First-principles data

Q: What does DFT-PBEsol give for the (010) facet of mercury phosphide HgP4 (space group #14) (13.0 Å thick film)?
A: The CBM depth below vacuum is 4.44 eV.

Q: What does DFT-PBE give for BBeLiO3(010) (space group #2) (7.9 Å thick film)?
A: The CBM depth below vacuum is 1.15 eV.

Task: estimate the DFT-PBE result for the (010) facet of tantalum oxide Ta2O5 (space group #59) (19.7 Å thick film).
Answer: CBM depth below vacuum 4.43 eV
As measured, Ta2O5 (phase not stated) has an electron affinity of 3.3 eV.

Task: estimate the DFT-PBEsol result for Sb substituting for Se (Sb(Se)) (site 2 of 2) in a sheet of Al6SSe3Te2 (1-in-9 replacement) (remark: doubtful).
Answer: CBM depth below vacuum 4.98 eV

Task: estimate the PBE+D3(BJ) result for a sheet of W3MoS8 (space group Cm) (2 layers) (remark: doubtful).
Answer: CBM depth below vacuum 3.95 eV

Task: estimate the HSEsol result for B3 AlP(110) (7.8 Å thick film).
Answer: CBM depth below vacuum 4.18 eV

Q: What does r²SCAN+D3(BJ) give for orthorhombic CaCl2(010) (space group #58) (6.5 Å thick film)?
A: The CBM depth below vacuum is 2.07 eV.

Q: What does DFT-r2SCAN give for the (11-20) surface of CdHgS2 (space group P3m1) (6.3 Å film)?
A: The CBM depth below vacuum is 4.24 eV.